With r2SCAN+SOC, we obtain for a neutral Ti-on-Ru antisite (next to 2 Al and 6 Ti) in Ti5Ru6Al (Immm) (24-atom cell, from the pure elements) (remark: doubtful: it includes the strain energy of another functional's geometry) an energy of formation of 2.18 eV.
With SevenNet-l3i5 (machine-learned potential), we obtain for a neutral Ta vacancy in TaNb2Si2 (P4/mbm) (30-atom cell, from the pure elements) an energy of formation of 2.80 eV.
With BEEF-vdW, we obtain for a neutral interstitial He atom (He_{i}) in cubic LuNi4Cd (F-43m) (24-atom cell, chemical potentials of the pure elements) (remark: doubtful: it includes the strain energy of another functional's geometry) an energy of formation of 4.15 eV.
With PET-MAD-S 1.6 (machine-learned potential), we obtain for a neutral Au vacancy (VAu) (site 1 of 3) in monoclinic Au8Al (C2/m) (supercell size: 27 atoms, chemical potential limit: Au-rich) an energy of formation of 0.35 eV.
Calculations on a neutral Li vacancy (VLi) (site 1 of 2) in tetragonal Li2TlAlSe4 (I-4) (32-atom cell, chemical potentials of the pure elements) with HSE06 (remark: doubtful: it includes the strain energy of another functional's geometry) yield an energy of formation of 3.81 eV.
With HSE06, we obtain for a neutral interstitial H atom (H_{i}) in hexagonal SnMoTe4 (P-6m2) (24-atom cell, chemical potentials of the pure elements) (remark: doubtful: it includes the strain energy of another functional's geometry) an energy of formation of 0.72 eV.
With SevenNet-0 (machine-learned potential), we obtain for a neutral S vacancy (VS) (next to 6 Pb) in orthorhombic MgPb3S2Se2 (Pmm2) (32-atom cell, chemical potentials of the pure elements) an energy of formation of 1.31 eV.
With HSE06, we obtain for a neutral Ta vacancy (VTa) in tetragonal Ta2NbIr (P42/mmc) (32-atom cell, chemical potentials of the pure elements) (remark: doubtful: it includes the strain energy of another functional's geometry) an energy of formation of 3.93 eV.
Calculations on a neutral Ni vacancy (VNi) (next to 6 Fe, 2 Ni and 4 Pt) in orthorhombic MnFe4Pt3Ni4 (Pmmm) (48-atom cell, chemical potentials of the pure elements) with MACE-MPA-0 (machine-learned potential) yield an energy of formation of 1.65 eV.
With HSE06, we obtain for a neutral As vacancy (VAs) (site 7 of 7) in monoclinic InAl7As7Sb (Cm) (48-atom cell, chemical potentials of the pure elements) (remark: doubtful: it includes the strain energy of another functional's geometry) an energy of formation of 4.67 eV.
With PET-OMAD-S (machine-learned potential), we obtain for a neutral Te vacancy (VTe) (site 4 of 7) in rhombohedral ordered ZnS0.125Te0.875 (R3m) (48-atom cell, chemical potentials of the pure elements) (remark: doubtful: the cells may differ in a second way, such as a distortion that only some of them made, so their differences needn't come from the stated change) an energy of formation of 3.01 eV.
Calculations on a neutral Rh vacancy (10-fold site) in Rh5Sn7 (I4mm) (36-atom cell, Sn-rich) with r2SCAN+rVV10 yield an energy of formation of 0.58 eV.